Computed values

PuAg3Br7 (space group Cm) by r²SCAN+U → mean energy of the filled bromine 4p states measured from the valence band edge -2.27 eV
MnZrV2O6 (space group P1) by r²SCAN+U → n(O 2p) per atom summed over filled states 5.0, mean energy of the filled oxygen 2p states measured from the valence band edge -4.43 eV
Cu2CaCs2Cl6 (space group C2/m) by HSE06 hybrid DFT → calculated band gap Eg 4.33 eV
AuIrHfSc (space group P4mm) by r2SCAN meta-GGA → reflectivity for light of wavelength 450 nm 28 %, reflectivity for light of wavelength 550 nm 45 %, reflectivity for light of wavelength 633 nm 56 %, reflectivity for light of wavelength 650 nm 58 %
HfU2Rb2Se6 (space group C2/m) by r²SCAN+rVV10 → electric field gradient Vzz at Rb -4.60 ×10²¹ V/m², EFG asymmetry parameter η at the Rb site 0.21, Rb NQCC (absolute value) 14.9 MHz, maximum rubidium nuclear quadrupole resonance (NQR) frequency 7.48 MHz, electric field gradient Vzz at Hf -2.52 ×10²¹ V/m², EFG asymmetry parameter η at the Hf site 0.86
SrLiP3O9 (space group P-1) by r2SCAN meta-GGA → formation energy per atom -2.64 eV per atom
PaBr5 (space group P2_1/c) by r²SCAN+rVV10 → NN Pa–Br separation 2.64 Å
Zn2RbAsH2 (space group Cmcm) by r2SCAN meta-GGA → formation energy per atom -0.27 eV per atom
VZrAs (space group I4/mmm) by r2SCAN meta-GGA → highest spin moment in any atom-centred sphere 1.15 μB, splitting between spin-up and spin-down bands averaged over the top 1 eV of filled states 0.239 eV, avg. spin splitting (CBM to CBM + 1 eV) 0.21 eV
C12H7BrCl2O3S (space group P-1) by r²SCAN+rVV10 → electron DOS effective mass 6.7 m₀, effective DOS Nc (T = 300 K) 4.3e+20 per cm³, CB1–CB2 separation 0.03 eV, effective mass of a hole (m*h) 4.9 m₀, m*_DOS,h 7.3 m₀, effective density of states in the valence band at 300 K 4.9e+20 per cm³
Rb3Sn2I5Cl2 (space group I4/mmm) by r²SCAN+rVV10 → electric field gradient Vzz at Sn -1.18 ×10²¹ V/m², EFG asymmetry parameter η at the Sn site 0.00, electric field gradient Vzz at Cl 8.18 ×10²¹ V/m², EFG asymmetry parameter η at the Cl site 0.00, Cl NQCC (absolute value) 16.2 MHz, maximum chlorine nuclear quadrupole resonance (NQR) frequency 8.08 MHz
VNa4O4 (space group P-1) by r²SCAN+U → average vanadium spin moment with its induced spin polarisation included 1 μB
PtS2O6F2 (space group P-3) by r²SCAN+rVV10 → net spin moment 0.18 μB/atom
MgY2Ge2 (space group P4/mbm) by r2SCAN meta-GGA → L* (CIELAB colour) 75, a* value -2, CIE 1976 b* coordinate 1, CIE 1976 a,b chroma 2
Ti6Ga2C (space group P-62m) by r2SCAN meta-GGA → intraband plasma frequency 2.20 eV, √⟨v_F²⟩ 2.28 ×10⁵ m/s, resistivity–mean free path product (ρλ) 24.6 ×10⁻¹⁶ Ω m², lowest plasma frequency ωp 1.31 eV, maximum plasma energy ħω_p 3.34 eV, resistivity–mean free path product along the best axis 11.3 ×10⁻¹⁶ Ω m²
Pd2MnTe3 (space group C2/m) by r2SCAN meta-GGA → formation energy per atom -0.32 eV per atom
RbFe3C4O12 (space group C2) by r²SCAN+U shifted to the HSE06 gap → refractive index n for 589 nm light polarised at 53° to the c axis 1.68, refractive index n for 589 nm light polarised at 41° to the c axis 1.89, index of refraction at 589 nm along a principal axis tilted 24° from b 1.93
Cu2BaSi2O7 (space group Pnma) by r²SCAN shifted to the HSE06 gap → long-wavelength refractive index 1.76, high-frequency dielectric constant 3.10, refractive index at 589 nm 1.79, birefringence Δn at long wavelengths 0.107, birefringence (λ = 589 nm) 0.135, Abbe number 31
VAgICl6 (space group P1) by r²SCAN+rVV10 → effective mass of electrons 12.00 m₀
Rh3MgY2 (space group P-3m1) by r2SCAN meta-GGA → absorptive part of the interband relative permittivity at 3 eV 8.6, absorptive part of the interband relative permittivity at 5 eV 9.3
C10H13NO3 (space group P-1) by HSE06 hybrid DFT → calculated band gap Eg 3.28 eV
SnZnK2Se4 (space group I-42m) by r²SCAN+rVV10 shifted to the HSE06 gap → absorption threshold for vertical transitions at α = 1 μm⁻¹ 2.87 eV, calculated E_onset − Eg 0.15 eV, absorption threshold for vertical transitions at α = 10 μm⁻¹ 3.16 eV, direct absorption coefficient at 589 nm 0.00 per μm, theoretical maximum power conversion efficiency of a 0.5 μm thick solar cell from direct absorption 5.6 %
C28H26Cu2N6S4 (space group P-1) by r²SCAN+rVV10 → pressure derivative of the band gap 191 meV/GPa, calculated band-gap deformation potential dE_g/d ln V -2.70 eV, calculated volume deformation potential of the minimum direct band gap -2.89 eV, inverse volume compressibility 14.1 GPa
Sr2Sc2Si2O (space group I4/mmm) by r2SCAN meta-GGA → C11 146 GPa, C12 54.6 GPa, C13 24.2 GPa, C33 90.7 GPa, C44 39.8 GPa, C66 82.0 GPa